When an Au atom occupying a Mn lattice site in L10 AlMn (1 of 16 replaced) is calculated with DFT-r2SCAN, the energy of substitution is 0.16 eV.
When a Sn atom occupying a Mg lattice site in ordered SrMg$_{0.5}$Zn$_{0.5}$ in R3m, #160 (1 of 7 replaced) is calculated with DFT-PBEsol, the energy of substitution is -1.40 eV.